Computed values

r2SCAN meta-GGA run on rhombohedral Sr₃V₂S₈ [R-3m] finished: shortest V–S distance = 2.12 Å, shortest Sr–S distance = 2.89 Å
r²SCAN+U run on cubic Tl₂NiVF₆ [Fm-3m] finished: shortest Ni–F distance = 2.03 Å, shortest V–F distance = 2.11 Å, shortest Tl–F distance = 2.93 Å